formula & space group & case & functional & remark & result \\
\hline
the reaction RuOF4* → RuF4* + O* on Ru(0001) precovered with 11.8 F per nm² & - & 1.02 nm² cell & r2SCAN+rVV10//rev-vdW-DF2 & the same calculation in rev-vdW-DF2 missed its lab check on clean surfaces' barriers & forward activation barrier from the adsorbed reactant 0.45 eV; transition-state energy relative to the gas-phase reactant 0.10 eV \\
ferroelectric orthorhombic HfO$_2$ & - & aluminum–tantalum defect pair (AlHf–TaHf), ground-state structure at each charge state q & DD-r2SCAN & the supercell may bias an open shell's anisotropy; not checked against measurements & lowest eigenvalue of the elastic dipole tensor in charge state +1, with the Fermi level at the VBM (positive for lattice expansion) -13.7 eV; middle eigenvalue of the elastic dipole tensor, charge state +1, E$_F$ at the valence band maximum (positive for lattice expansion) -10.1 eV; maximum eigenvalue of the elastic dipole tensor P$_{ij}$ for q = +1 and E$_F$ = E$_{VBM}$ (positive = expansive) -3.0 eV \\
quartz (SiO$_2$) & #154 & boron interstitial ($\mathrm{B_{i}}$), net magnetization 0 μB (q = +1), 1 μB (q = 0), metastable geometry for q = 0 & DD-r2SCAN & one charge is never the lowest (negative U) & ΔQ (+1/0) 5.40 amu^½ Å; largest atomic displacement between the +1 and 0 charge states 0.40 Å \\
a-In-Ga-O (cation ratio In:Ga = 3:1) & - & In atom (bonded to 5 O; 2.55 Å from the defect) at interstitial H (charge -1; as a hydroxyl; nearest metals Ga at 2.4 Å, In at 2.4 Å, In at 2.5 Å, In at 2.7 Å and In at 3.5 Å) & r2SCAN & such values missed their lab check, which had only other elements; a learned potential made the glass; metals trap two of the electrons, and in HSE06 such forms are almost never as stable as charge +1; includes a lasting rearrangement of the glass & nuclear quadrupole interaction constant C_Q(¹¹⁵In) -131 MHz; EFG asymmetry parameter η 0.29 \\